Calculated properties

| compound | space group | case | method | remark | result |
|---|---|---|---|---|---|
| Si(100)-(2×1), with one OH and one H on each dimer, and every OH on the same side of the row | - | C atom (in a molecule with no bond to the surface; bonded to 2 H, O and C) of intact adsorbed SiMe3(OEt), coverage 0.85 per nm² | r²SCAN on r²SCAN+rVV10 geometries | the surface is metastable, as it has a lower form | Bader charge of C (ground state) 0.52 e; Bader charge of C (with the core hole, counting its charge) -0.56 e; adsorbate's gain of Bader electrons with the core hole (which overstates the charge transfer) 0.07 |
| gaseous SiH2(nBu) | - | name: butyldihydridosilicon | binary-encounter-Bethe (BEB) theory on G0W0 levels//ωB97X-D3(BJ) | this method missed its lab check | peak total electron-impact ionization cross section 16.3 Å² |
| VN | No. 187 | Fe diffusing by the vacancy mechanism, substituting for V, as a complex with a vacant V site | RPBE on r²SCAN geometries | not checked against measurements; activation energies built on it missed their lab check | migration barrier (within the (001) plane) 2.18 eV; upper bound on the migration barrier (in all three dimensions) 2.59 eV; top of the highest hop in which the guest moves (above the lowest guest-vacancy pair) 1.83 eV |
| α-cristobalite SiO₂(101) surface with 4.9 single silanol groups/nm² | - | reaction O-H* + Al2Me6 → O-Al2Me5* + CH4 (first ligand exchange), simulation cell of area 1.63 nm² | r²SCAN+rVV10 | not checked against measurements | adsorption energy before reaction (negative if bound) -0.67 eV; reaction energy (from the separated reactants to the separated products) -2.45 eV; reaction energy (from the separated reactants to the separated products, at the best site found) -2.70 eV; reaction energy (from the separated reactants to the adsorbed products, before desorption) -2.62 eV; desorption energy of the gaseous product 0.17 eV |
| gaseous SeMe(iPr) | - | name: isopropyl(methyl)selenium | G0W0@ωB97X-D3(BJ)//ωB97X-D3(BJ) | - | binding energy of occupied level 1 (counted from the highest, with levels of like energy grouped) 8.2 eV; binding energy of occupied level 2 (counted from the highest, with levels of like energy grouped) 10.5 eV; binding energy of occupied level 3 (counted from the highest, with levels of like energy grouped) 11.6 eV; binding energy of occupied level 4 (counted from the highest, with levels of like energy grouped) 12.6 eV; binding energy of occupied level 5 (counted from the highest, with levels of like energy grouped) 14.0 eV; binding energy of occupied level 6 (counted from the highest, with levels of like energy grouped) 14.7 eV |
| (V_O + 2H) defect near the interface of Si₄O₅N₂ with the Si(001) substrate | - | 4.7 Å into the a-Si₄O₅N₂ from interface 1 | r²SCAN | one site in one model; its depth differs with its charge; not checked against measurements | passivation reaction energy (negative if exothermic) exchanging atoms with H2 molecules (Fermi level at mid-gap of Si) -2.63 eV |
| diamond (C) | - | Sb(C) defect, charge 0, spin 1/2, about C3v symmetry, nucleus: C with 4 C at 1.52 to 1.57 Å, 2.58 Å from the atom with the most spin, mean of 3 alike | r²SCAN on HSE06 geometries | the cell is far too small for this state | net spin on the atom (in its Voronoi cell) 0.014 electrons |
| clean Cu(111) | - | surface Cu atom (bonded to 9 Cu, and to B of the adsorbate; level with the adsorbate-free surface's top heavy atom; one of 2 alike) beside the adsorbed product of the step B2H6 → H* + B2H5* (B2H6 dissociates at its B-H bond), surface concentration Γ = 1.14 nm⁻² | PBEsol ΔSCF on r²SCAN+rVV10 geometries | its lab check passed, but had no case like this; the product may have lower forms | core-level Cu 2p3/2 binding energy (from the Fermi level, calibrated to one measured line) 932.82 eV; core-level Cu 2p3/2 binding-energy shift (relative to the substrate's own line) 0.01 eV |
| zinc-blende GaP | No. 216 | Ge(P) defect, charge 0, spin 1/2, about C1 symmetry, nucleus: Ga with 3 P at 2.36 to 2.37 Å and 1 Ge at 2.38 Å, 2.38 Å from the atom with the most spin | HSE06 | sensitive to the k-mesh; the isotropic part lacks core polarization | isotropic ⁶⁹Ga hyperfine coupling a -49.2 MHz; axial ⁶⁹Ga hyperfine coupling b (A∥ = a + 2b) -0.71 MHz |
| a-In–Ga–Zn–O with cation ratio In:Ga:Zn = 5:1:3 | - | O atom (of those within 4 Å) whose 1s level changes most at an O vacancy (charge +2) | LAK with a full core hole on r²SCAN geometries | such values missed their lab check; a learned potential made the glass; some sites aren't minima in HSE06; some sites include a lasting rearrangement of the glass | onset of the O K-edge absorption (where the cross-section reaches 0.25 Mb, with 1 eV broadening, calibrated to ZnO's measured peak, mean over 27 sites) 531.45 eV; onset of the O K-edge absorption (where the cross-section reaches 0.25 Mb, with 1 eV broadening, calibrated to ZnO's measured peak, lowest of 27 sites) 530.90 eV; onset of the O K-edge absorption (where the cross-section reaches 0.25 Mb, with 1 eV broadening, calibrated to ZnO's measured peak, highest of 27 sites) 532.17 eV; scatter (1σ) of the onset of the O K-edge absorption (over 27 sites) 0.37 eV; onset of the O K-edge absorption (where the cross-section reaches 0.25 Mb, with 1 eV broadening, calibrated to ZnO's measured peak, mean over the 6 sites where it's bonded to 2 In and 2 Zn) 531.18 eV; onset of the O K-edge absorption (where the cross-section reaches 0.25 Mb, with 1 eV broadening, calibrated to ZnO's measured peak, mean over the 5 sites where it's bonded to 3 In and 1 Zn) 531.52 eV |
| coherently strained Al₀.₂₅Ga₀.₇₅N on GaN(0001) | - | Ga atom (bonded to 3 N at 1.95 to 2.00 Å; 1.9 Å from the defect's centre; 6.3 Å into the GaN from the interface at the Ga face (0001) of GaN) at an N vacancy (charge 0; spin moment 1 μB; 6.2 Å into the GaN from the interface at the N face (000-1) of GaN) in a stack | r²SCAN ΔSCF on HSE06 geometries | atoms' shifts narrowly missed their lab check; one small model of the interface; the alloy is an ordered stand-in; the mean of any spin-split line; includes a move of the unpaired electrons, which photoemission may not show | core-level Ga 2p binding-energy shift (relative to the same atom without the defect) -0.26 eV |
| H-passivated Ge(110), one H per top Ge, with 1.5 nm⁻² O added by adsorption | - | reaction H2O(g) → O(surface) + H2(g), cell area 1.36 nm² | RPBE//r²SCAN+rVV10 | r2SCAN+rVV10 missed its lab check on metals | mean reaction energy (from zero up to this coverage) 0.02 eV |